{"compound": "2H-MoS2:Os (P63/mmc, [Os] = 7.7×10²⁰ cm⁻³, 4.17% of Mo sites)", "system": "bulk layered crystal, periodic array of neutral dopants, at the undoped r2SCAN+rVV10 lattice, site symmetry mm2, no spin-orbit coupling", "method": "r2SCAN on r2SCAN+rVV10 geometries", "remark": "not checked against measurements; one dopant per cell can't show mixed charge states", "number of mobile carriers per dopant in the bands of the host": 0.00}
{"compound": "GaAs (F-43m) with Pb on 1.56% of the Ga sites (3.4×10²⁰ cm⁻³)", "system": "periodic array of neutral dopants, at the undoped r2SCAN lattice, no spin-orbit coupling", "method": "TASK on r2SCAN geometries", "remark": "not checked against measurements; one dopant per cell can't show mixed charge states", "number of mobile carriers per dopant in the bands of the host": 0.00}